Simulation summary

| Formula | Symmetry | System | Method | Result |
|---|---|---|---|---|
| InAl2N3 | P-3m1 | at 3 GPa | PBEsol | lowest Γ-point phonon frequency excluding acoustic modes (imaginary reported as negative) 158.9 cm⁻¹; average κ_L at 300 K 16.70 W/mK; phonon thermal conductivity perpendicular to the c-axis at 300 K 17.89 W/mK; κ_L along the c axis at 300 K 14.31 W/mK; orientation-averaged phonon thermal conductivity at 300 K for isotopically pure material 16.72 W/mK |
| MgCu2GeTe4 | I-42m | at 8 GPa | vdW-DF-cx | calculated energy gap 0.20 eV |